{"compound": "Sn4Au2PdCo(010) surface", "space_group": "C2/m", "system": "6.2 Å film", "method": "r²SCAN", "mean distance to the nearest neighbour [Å]": 2.596, "distance between the film's outermost nuclei [Å]": 4.185, "shortest distance between two atoms [Å]": 2.501}
{"compound": "Sn2Ni3Sb(110) surface", "space_group": "Cmcm", "system": "17.7 Å film", "method": "r²SCAN", "mean distance to the nearest neighbour [Å]": 2.542, "distance between the film's outermost nuclei [Å]": 15.81, "shortest distance between two atoms [Å]": 2.509}